Simulation summary

* Sn2CGe (10-10) (space group P6_3mc, No. 186), 10.1 Å thick layer: PBEsol work function Φ 4.55 eV
* t-hafnium oxide, neutral Hf vacancy, periodic cell with 24 atoms: LDA total spin magnetic moment of the cell 4 μB, largest single-site spin moment (m_max) 0.523 μB
* rubidium trisulfide (Rb2S3) (space group Cmc2_1, No. 36), (100) surface, 3.7 Å thick layer: PBEsol E_surf 0.27 J/m^2
* YLiS2 (11-20) (space group R-3m, No. 166), 7.7 Å thick layer: PBE IP 5.03 eV
* ZrTi2N3 (space group P-3m1), (10-10) surface, 10.7 Å film: PET-OMat-S (machine-learned potential) E_surf 2.39 J/m^2
* Sc5AlN6 (space group P31m): PBE effective mass of electrons 0.48 mₑ
* TiZrSi4 (space group F222, No. 22): PET-MAD-S 1.6 (machine-learned potential) volume 15.3 A^3/atom
* Al2PAs (11-20) (space group R3m, No. 160), 11.8 Å thick layer: r²SCAN (remark: doubtful: it includes the strain energy of another functional's geometry) E_surf 0.93 J/m^2
* Ni2Pt (10-11) (space group P-3m1, No. 164), 6.4 Å thick layer: PBE magnetic moment per atom 0.58 Bohr magnetons per atom
* Ba4CdSnAs4 (space group Cm): PBEsol bulk modulus 34 GPa
* TiZrSr2O6 (space group Fm-3m, No. 225): LDA volume 12.6 A^3/atom
* SnSi5Ge6 (space group P3m1, No. 156), Al atom occupying a Si lattice site (site 2 of 5), substitution level 1/20: PBEsol a-axis length 3.994 Å, lattice constant c 19.62 Å, average distance from the impurity site to the 4 nearest atoms 2.453 Å, volume change per atom 0.549 %